Task: estimate the HSE06-D3//r2SCAN+rVV10 result for Ti(OMe)4 adsorbed on fluorinated α-Al2O3(0001), with 15.3 bridging F per nm² (non-dissociative adsorption, θ = 0.73 nm⁻²) (remark: not checked against measurements; counts from the monomer, though the vapour can be largely dimers).
Answer: adsorption energy (negative if bound) -0.65 eV

Task: estimate the CCSD(T)-corrected RPA+rSE//r2SCAN+rVV10 result for GaMe3 adsorbed on Si(100)-(2×1), with one H on each dimer atom (non-dissociative adsorption, θ = 0.85 nm⁻²) (remark: not checked against measurements; at best metastable, as a reacted form is lower in r2SCAN+rVV10).
Answer: adsorption energy (negative if bound) -0.45 eV

Task: estimate the RPBE-D3//r2SCAN+rVV10 result for SF6/a-InGaZnO4, clean amorphous surface (non-dissociative adsorption, θ = 0.86 nm⁻²) (remark: not checked against measurements; one small patch, and a learned potential made the glass).
Answer: adsorption energy (negative if bound) -0.27 eV

Q: What does RPBE-D3//r2SCAN+rVV10 give for C2H6(ads) on β-Si3N4(0001), surface termination 6.0 NH2/nm² + 6.0 NH/nm² (non-dissociative adsorption, θ = 0.67 nm⁻²) (remark: not checked against measurements)?
A: The adsorption energy (negative if bound) is -0.25 eV.

Q: What does RPBE//rev-vdW-DF2 give for H2 on (131)-oriented C54 TiSi2 with a mixed Si/Ti terminating layer (crystal axes chosen so that a < b < c) (remark: the same calculation in rev-vdW-DF2 missed its lab check)?
A: The adsorption energy (negative if bound) is -0.17 eV.

Task: estimate the r2SCAN+rVV10 result for the AlCl3 adsorption complex on OH-covered amorphous HfO2, with 6.7 OH groups/nm² (non-dissociative adsorption, θ = 0.84 nm⁻²) (remark: not checked against measurements; one small patch, and a learned potential made the glass; counts from the monomer, though the vapour can be largely dimers; a bond of the surface opens).
Answer: adsorption energy (negative if bound) -2.95 eV

Task: estimate the ωB97M-V//r2SCAN+rVV10 result for SF4/α-cristobalite SiO2(101), surface groups: 2.4 OSiMe3 nm⁻² + 2.4 OH nm⁻² (non-dissociative adsorption, θ = 0.61 nm⁻²) (remark: not checked against measurements; distant slab atoms move, so it may depend on the cell's size; one of several forms of this termination; at best metastable, as a reacted form is lower in r2SCAN+rVV10).
Answer: adsorption energy (negative if bound) -0.50 eV

Q: What does RPBE//rev-vdW-DF2 give for Al(C2H5)2Br adsorbed on Al-terminated Al3Ta(110) (remark: the same calculation in rev-vdW-DF2 missed its lab check; some starts fell apart, so it may be short-lived)?
A: The adsorption energy (negative if bound) is -0.55 eV and the formation energy (against Al(s), HBr(g), CH4(g) and H2(g)) is 1.58 eV.

Task: estimate the RPBE//rev-vdW-DF2 result for SiI2(CH3)2 adsorbed on Cu(111) (remark: the same calculation in rev-vdW-DF2 missed its lab check).
Answer: adsorption energy (negative if bound) 0.43 eV and formation energy (against CH4(g), SiH4(g), HI(g) and H2(g)) -0.32 eV

Task: estimate the rev-vdW-DF2 result for O2 adsorbed on Ru(0001) precovered with 1.3 chd per nm² (1.59 nm² cell, chd: 1,3-cyclohexadiene) (remark: this method missed its lab check on clean surfaces; an adsorbed state may be short-lived; the search may have missed a lower arrangement of the layer).
Answer: adsorption energy (negative if bound) -2.35 eV

Task: estimate the optB88-vdW//rev-vdW-DF2 result for CH3NCNCH3 adsorbed on the Si-terminated CoSi2(111) surface precovered with 16.1 Si atoms/nm² (slab area 1.12 × 10⁻¹⁴ cm² per cell) (remark: the same calculation in rev-vdW-DF2 missed its lab check on clean surfaces).
Answer: adsorption energy (negative if bound) -1.69 eV and change in adsorption energy from the clean surface (positive if weaker) 0.71 eV

Q: What does optB88-vdW//rev-vdW-DF2 give for Mo((CH3)3CN)2(N(CH3)2)2 adsorbed on Mo(110) precovered with 4.6 CN per nm² (slab area 1.75 × 10⁻¹⁴ cm² per cell) (remark: the same calculation in rev-vdW-DF2 missed its lab check on clean surfaces; the surface itself rearranges; the layer rearranges into a higher form than its reference, and a lower one may exist)?
A: The adsorption energy (negative if bound) is -2.34 eV and the change in adsorption energy from the clean surface (positive if weaker) is 2.34 eV.